Computed values

compound, symmetry, case, method, remark, result
V4NiGa, Cmmm, "(010) surface, 12.4 Å film", GGA-PBEsol, -, surface energy γ 3.54 J/m2
chalcopyrite zinc silicon diphosphide, No. 122, -, r²SCAN, -, V/N 18.9 Å^3/atom
(110) CoNi2Cu surface, No. 123, 3.5 Å thin film, EAM (force field), -, surface energy γ 1.86 J/m2
CdIn5Al2Sb8, No. 5, dopants close together, HSE, doubtful: it includes the strain energy of another functional's geometry, pair binding energy (negative = bound) 0.020 eV
(100) BaPtAuBiSb surface, No. 11, 9.8 Å thin film, r²SCAN, -, E_vac − EF 3.70 eV
SrAl2P2, No. 194, -, r²SCAN, -, unit-cell parameter a 3.900 Å; c 17.29 Å
ScAlGe, No. 63, -, mBEEF, -, N(E) within ~0.2 eV of EF 0.294 states/eV per atom
(001) TiPdSi surface, No. 62, 14.7 Å thin film, r²SCAN, -, surface energy γ 2.37 J/m2
W3Cr2N5, No. 187, "neutral V_W defect (site 1 of 2), supercell of 40 atoms", optB86b-vdW, -, N(E) within ~0.4 eV of EF 0.632 states/eV per atom
(010) NaPSe3 surface, No. 12, 7.7 Å thin film, GGA-PBEsol, -, E_vac − E_VBM 4.40 eV
SiSn, Cm, "Bi substituting for Sn (site 5 of 5), 1 in 15", r²SCAN, doubtful, energy of substitution 1.08 eV
AuCu7Sn8, No. 164, "neutral V_Cu defect (site 2 of 4), 48-atom cell, μi = μi(pure element)", PET-OMat-S (machine-learned potential), -, formation energy 0.51 eV
Sn2Sb2Te5, No. 164, "Ge_Sb defect, substituted fraction x = 1/8", LDA, doubtful: it includes the strain energy of another functional's geometry, energy of substitution -0.08 eV
Pd2AuSn4, R-3m, -, optB86b-vdW, -, N(E) within ~0.2 eV of EF 0.348 states/eV per atom
Y2PtSi, Amm2, "neutral Pt vacancy, 24-atom cell", vdW-DF-cx, -, N(E) within ~0.4 eV of EF 0.638 states/eV per atom
(110) Rh4PtGa5 surface, No. 123, 8.3 Å thin film, r²SCAN, -, surface energy γ 1.38 J/m2
Ti5Se4, No. 87, "Hf_Ti defect (7-fold site), substituted fraction x = 1/15", MACE-MPA-0 (machine-learned potential), -, energy of substitution 0.20 eV
AlVO4 (aluminium orthovanadate), No. 216, "Cd_Al defect, substituted fraction x = 1/8", r²SCAN, doubtful, energy of substitution 7.40 eV
La2Pd3AlSi4, No. 115, -, r2SCAN+SOC, -, N(E) within ~0.4 eV of EF 0.316 states/eV per atom
Ti5Nb3C4, No. 8, -, r²SCAN, -, unit-cell parameter a 10.62 Å; b lattice parameter 6.100 Å; c 6.114 Å
Sc2Ir6B, No. 225, "Y_Sc defect, substituted fraction x = 1/8", N12, doubtful, N(E) within ~0.4 eV of EF 0.477 states/eV per atom
LaScNi2Sn2, P-3m1, "(10-10) surface, 3.8 Å film", r²SCAN, -, mean nearest-neighbor separation 2.676 Å; geometric slab thickness excluding atomic radii 2.998 Å; closest atom–atom distance 2.486 Å
LuPt2Si2, No. 129, -, r2SCAN+SOC, -, N(E) within ~0.4 eV of EF 0.410 states/eV per atom
MgGaAs, No. 5, -, HSE, doubtful, calculated smallest valence-to-conduction band gap at the same k-point 0.732 eV